DFT-PBE gives Y4Co2NiAl16 [P4/mmm] a volume of 17.6 Å³/atom.